tetragonal CaTiO3, +0.75% [100] uniaxial strain; DFT-PBE; E(ε) − E(0): 0.431 meV per atom; uniaxial stress σ (positive in tension): 1.688 GPa